Simulation summary

TASK gives V_N near the Al₂O₃/Al₀.₂₅Ga₀.₇₅N(0001) interface (3.5 Å into the Al₀.₂₅Ga₀.₇₅N from interface 2 (N-face (0001̄) Al₀.₂₅Ga₀.₇₅N against Al₂O₃), site bonded to 4 Ga) (remark: one site in one model; a metastable level in HSE06; the same calculation in HSE06 missed its lab check) a (+2/+1) charge transition level above the VBM of Al₀.₂₅Ga₀.₇₅N of 0.31 eV, a (+1/0) charge transition level above the VBM of Al₀.₂₅Ga₀.₇₅N of 2.92 eV and a (0/-1) charge transition level above the VBM of Al₀.₂₅Ga₀.₇₅N of 2.89 eV.
HISS gives an N vacancy near the interface of a Si₃N₄ layer on the polar faces of Al₀.₂₅Ga₀.₇₅N (Al₀.₂₅Ga₀.₇₅N(0001) metal face/a-Si₃N₄ interface 1, 1.5 Å into the Si₃N₄, mixed site with 1 Ga and 2 Si bonds) (remark: one site in one model; a metastable level in HSE06; the defect moves or rebonds away from this site; not converged with the cell's size; the same calculation in HSE06 missed its lab check) a (+1/0) charge transition level above the VBM of Al₀.₂₅Ga₀.₇₅N of 3.28 eV and a (0/-1) charge transition level above the VBM of Al₀.₂₅Ga₀.₇₅N of 2.72 eV.